First-principles data

crystal; symmetry; case; method; result
monoclinic Ba6PtS5; C2/m; -; r²SCAN+rVV10; volume 33 Å³/atom
ScInGa2N4; C2/m; neutral Ga-on-Sc antisite, 32-atom cell, from the pure elements; PET-OMat-S (machine-learned potential); formation energy 3.8 eV
FeSi; -; (110)-oriented film, about 14 Å thick, with Ru for the outermost Fe; TASK; work function 4.7 eV
hexagonal Ni7Sc; P-6m2; neutral vacancy on the Ni sublattice (site 1 of 3), 24-atom cell; rMS-RPBEl; "density of states within about 0.4 eV of the Fermi level 1.020 states/eV per atom; spin polarisation near the Fermi level -55.00 %; net spin moment of the cell 9.124 μB; largest spin moment on one atom 0.614 μB"